Calculated properties

Q: What does OFR2 give for an O dopant on a N site (O_N) (site 2 of 7) in Hf2Zr2Ti3N7 (space group R3m, no. 160) (14.3% O doping)?
A: The density of states within about 0.4 eV of the Fermi level is 0.394 states/eV per atom.

Q: What does r2SCAN+rVV10 give for B1 CoC?
A: The density of states within about 0.4 eV of the Fermi level is 0.768 states/eV per atom.

Q: What does GFN1-xTB (tight binding) give for GeSi7 (space group R-3m) (under +0.8% of biaxial strain in the (0001) plane ({111} on the underlying cubic axes))?
A: The density of states within about 0.4 eV of the Fermi level is 0.723 states/eV per atom.

Task: estimate the r2SCAN meta-GGA result for Ge5SiC (space group Imm2, no. 44).
Answer: density of states within about 0.4 eV of the Fermi level 0.084 states/eV per atom

Q: What does r2SCAN-L give for a Gd dopant on a La site (Gd_La) in LaCoC (space group P42/mmc, no. 131) (site fraction 1/8)?
A: The density of states within about 0.4 eV of the Fermi level is 0.672 states/eV per atom, the spin polarisation near the Fermi level is -2.18 %, the net spin moment of the cell is 7.185 μB and the largest spin moment on one atom is 6.751 μB.

Q: What does HSE06 hybrid DFT give for Cs substituting for Ba in Ba2SrAu (space group P4/mmm) (1 in 16)?
A: The density of states within about 0.4 eV of the Fermi level is 0.901 states/eV per atom.

Q: What does DFT (PBEsol) give for a Mg dopant on an Ag site (Mg_Ag) (site 2 of 3) in Ag5Cu4 (space group C2/m, no. 12) (site fraction 1/20)?
A: The density of states within about 0.4 eV of the Fermi level is 0.294 states/eV per atom.

Q: What does r2SCAN+D3(BJ) give for Pt2Se3Te (space group P1)?
A: The density of states within about 0.4 eV of the Fermi level is 0.279 states/eV per atom.

Task: estimate the DFT-LDA result for TiSn3S5Se3 (space group P1, no. 1).
Answer: density of states within about 0.4 eV of the Fermi level 0.290 states/eV per atom

Task: estimate the rVV10 result for a Sb dopant on a Ta site (Sb_Ta) in TaWS3Se (space group Cm, no. 8) (25% Sb doping).
Answer: density of states within about 0.4 eV of the Fermi level 0.323 states/eV per atom

Q: What does DFT (PBEsol) give for Mn6Cu5AuGa6 (space group P-62m, no. 189) (distant dopant pair)?
A: The density of states within about 0.4 eV of the Fermi level is 0.577 states/eV per atom, the spin polarisation near the Fermi level is -31.25 %, the net spin moment of the cell is 35.13 μB, the largest spin moment on one atom is 3.000 μB and the interaction energy of the pair (negative for attraction) is -0.038 eV.

Task: estimate the r2SCAN meta-GGA result for a C dopant on a N site (C_N) (site 2 of 5) in Ga2Al4N5As (space group Cm, no. 8) (site fraction 1/10).
Answer: density of states within about 0.4 eV of the Fermi level 0.024 states/eV per atom

Task: estimate the r2SCAN meta-GGA result for Ta3NbRu2 (space group Amm2) (remark: doubtful: the average over energy may be far from the value at the Fermi level itself, and can even change the other way).
Answer: density of states within about 0.4 eV of the Fermi level 0.790 states/eV per atom

Q: What does DFT-LDA give for a neutral Mg monovacancy (V_Mg) (next to 1 Bi, 10 Mg and 1 Nb) in Mg14NbBi (space group P-6m2, no. 187) (48 atoms per supercell)?
A: The density of states within about 0.4 eV of the Fermi level is 0.506 states/eV per atom.

Q: What does r2SCAN meta-GGA give for Hf3Fe4In (space group C2/m, no. 12)?
A: The density of states within about 0.4 eV of the Fermi level is 0.908 states/eV per atom.

Q: What does DFT (PBEsol) give for a neutral Ir monovacancy (V_Ir) in ZrIr2Zn (space group Fm-3m, no. 225) (32 atoms per supercell)?
A: The density of states within about 0.4 eV of the Fermi level is 0.276 states/eV per atom.

Task: estimate the TM result for a Pt dopant on a Ni site (Pt_Ni) (site 1 of 3) in parkerite-type Ni3Bi2Se2 (site fraction 1/12).
Answer: density of states within about 0.4 eV of the Fermi level 0.361 states/eV per atom

Task: estimate the r2SCAN meta-GGA result for a C dopant on a N site (C_N) (next to 5 Hf and 1 Zr) in Hf3Zr2N4 (space group C2/m, no. 12) (25% C doping).
Answer: density of states within about 0.4 eV of the Fermi level 0.353 states/eV per atom

Task: estimate the OFR2 result for TaW5Mo6 (space group Immm, no. 71).
Answer: density of states within about 0.4 eV of the Fermi level 0.483 states/eV per atom

Q: What does HISS give for Cu8Ni4In3Sn (space group I4mm)?
A: The density of states within about 0.4 eV of the Fermi level is 0.293 states/eV per atom.

Q: What does HSE06 hybrid DFT give for MgNi2AsO6 (space group R3, no. 146)?
A: The density of states within about 0.4 eV of the Fermi level is 0.172 states/eV per atom, the spin polarisation near the Fermi level is 100 % and the largest spin moment on one atom is 1.607 μB.

Task: estimate the HSE03 result for MgZrPdCu (space group F-43m, no. 216).
Answer: density of states within about 0.4 eV of the Fermi level 0.599 states/eV per atom

Q: What does r2SCAN+D3(BJ) give for a P dopant on a Se site (P_Se) (site 4 of 7) in Hf2Zr3Se7Te3 (space group P1, no. 1) (site fraction 1/14)?
A: The density of states within about 0.4 eV of the Fermi level is 0.148 states/eV per atom.

Task: estimate the TM result for Mo5Cr3N8 (space group Pmm2, no. 25).
Answer: density of states within about 0.4 eV of the Fermi level 0.562 states/eV per atom

Q: What does MS-B86bl give for Ba2ZrRuO6 (space group Fm-3m, no. 225)?
A: The density of states within about 0.4 eV of the Fermi level is 0.252 states/eV per atom, the spin polarisation near the Fermi level is -94.45 % and the largest spin moment on one atom is 1.414 μB.

Q: What does r2SCAN meta-GGA give for a Sr dopant on an Ir site (Sr_Ir) in IrSn (space group P-3m1, no. 164) (site fraction 1/18)?
A: The density of states within about 0.4 eV of the Fermi level is 0.401 states/eV per atom.

Q: What does r2SCAN meta-GGA give for a neutral Pd vacancy (site 2 of 3) in Ba2ScPd4Sb3 (space group P-4m2) (30-atom cell)?
A: The density of states within about 0.4 eV of the Fermi level is 0.537 states/eV per atom.

Task: estimate the HSEsol result for FeRh4ZnIn2 (space group P4/mmm, no. 123).
Answer: density of states within about 0.4 eV of the Fermi level 0.161 states/eV per atom, spin polarisation near the Fermi level -22.95 % and largest spin moment on one atom 3.709 μB

Q: What does HSE06 hybrid DFT give for a Ni dopant on an Au site (Ni_Au) (14-fold site) in Au8Cu4Bi (space group C2/m, no. 12) (site fraction 1/16)?
A: The density of states within about 0.4 eV of the Fermi level is 0.293 states/eV per atom.

Q: What does r2SCAN+D3(BJ) give for HfPt4Se9Te (space group P3m1, no. 156)?
A: The density of states within about 0.4 eV of the Fermi level is 0.205 states/eV per atom.

Task: estimate the r2SCAN meta-GGA result for Nb5Te4 (space group I4/m, no. 87).
Answer: density of states within about 0.4 eV of the Fermi level 0.591 states/eV per atom

Task: estimate the r2SCAN meta-GGA result for a Si dopant on a C site (Si_C) (next to 3 Nb and 3 Ta) in Hf2Ta3Nb2C7 (space group R-3m, no. 166) (4.76% Si doping).
Answer: density of states within about 0.4 eV of the Fermi level 0.295 states/eV per atom